{"formula": "zinc-blende GeC", "sg": "F-43m", "xc": "HSE", "net spin moment [μB/atom]": 0.00}
{"formula": "trigonal GaTi6C5Sb", "sg": "P3m1", "xc": "GGA-PBEsol", "net spin moment [μB/atom]": 0.00}
{"formula": "NaTaPd6", "sg": "P4/mmm", "xc": "r²SCAN", "net spin moment [μB/atom]": 0.00}
{"formula": "tetragonal SnPd5P", "sg": "P4/mmm", "xc": "r²SCAN", "net spin moment [μB/atom]": 0.00}
{"formula": "monoclinic Ti4Rb5O6F9", "sg": "C2/c", "xc": "HSE", "net spin moment [μB/atom]": 0.00}
{"formula": "monoclinic SnBa3O5", "sg": "C2", "xc": "r²SCAN", "net spin moment [μB/atom]": 0.00}
{"formula": "K3Sc4Zr8O8N8", "sg": "R3m", "xc": "r²SCAN", "net spin moment [μB/atom]": 0.00}
{"formula": "CuGaSi2P4", "sg": "I-42m", "xc": "HSE06+D3", "net spin moment [μB/atom]": 0.00}
{"formula": "Bi14SnTcAs8S12", "sg": "Pm", "xc": "r²SCAN", "net spin moment [μB/atom]": 0.00}
{"formula": "Mg4InV3P16O48", "sg": "P-1", "xc": "r2SCAN+U", "remark": "the magnetic order is undecided", "net spin moment [μB/atom]": 0.06}
{"formula": "monoclinic MgLu2GeO6", "sg": "P21/c", "xc": "HSE", "net spin moment [μB/atom]": 0.00}
{"formula": "monoclinic Zn9Pd9Si2", "sg": "P2/m", "xc": "r²SCAN", "net spin moment [μB/atom]": 0.00}